Formula & Space group & Functional & ρ_calc [g/cm^3] & E_hull (compound itself excluded from the hull) [meV per atom] & experimental value \\
\hline
NiSeO4 & Cmcm & r2SCAN+U & 4.77 & -79 & density 4.808 g/cm³ (NiSO4 type, 298 K, X-ray density, X-ray powder diffraction) \\